Simulation summary

## the reaction CH3C(CH)C(CH3)CHO* + O* → CH3C(C)C(CH3)CHO* + OH* on Ru(10-15)
harmonic transition-state theory on RPBE//rev-vdW-DF2 results
log10 of the forward rate constant in site⁻¹ s⁻¹ at 200 °C and unit coverages: 2.2
log10 of the forward rate constant in site⁻¹ s⁻¹ at 300 °C and unit coverages: 4.2
log10 of the forward rate constant in site⁻¹ s⁻¹ at 400 °C and unit coverages: 5.6
log10 of the reverse rate constant in s⁻¹ at 300 °C, per site at unit coverages: -0.5